DFT results

crystal  symmetry  case  method  remark  result
iridium cobalt palladium silicide (Ir$_2$CoPdSi$_2$)  P3m1  -  PBEsol+DMFT  -  largest screened d-shell local moment in the paramagnetic phase 1.086 μB; largest equal-time local magnetic moment of any d shell 1.635 μB; quasiparticle mass renormalisation 1.933
Fe6PtPdAg2  P4mm  -  EAM (force field)  doubtful: it relaxed to a cell whose proportions differ from the given one's by over 8%  stiffness matrix element C44 87.88 GPa; VRH Poisson's ratio 0.358; v$_L$ (polycrystal) 4.354 km s⁻¹; transverse acoustic velocity v$_T$ in polycrystalline form 2.048 km s⁻¹; Debye temperature from elastic constants 289.1 K
intermetallic Ta$_2$Ti$_3$  C2/m  -  optB88-vdW  -  DOS near E$_F$ (about ±0.2 eV) 1.885 states/eV per atom
copper gold gallium selenide (Cu$_2$AuGaSe$_4$)  I$\bar{4}$2m  -1% (100) biaxial strain  r²SCAN  -  strain-induced change in total energy 0.437 meV/atom; ⟨σ$_∥$⟩ (tension positive) -0.354 GPa
Ba3SrPb2O8  Amm2  -  HSE  -  E$_f$ -2.0 eV per atom
Pb3 S1 Se2  C2/m  C2/m-ordered  HSE  -  computed band-gap energy 0.8 eV
C15b Laves phase CaMgNi$_4$  -  -  r2SCAN-L  -  E$_f$ -0.2 eV per atom
Ba2ScBiPb2O9  Cmmm  -  GGA-PBEsol  -  volume per atom 15 Å3/atom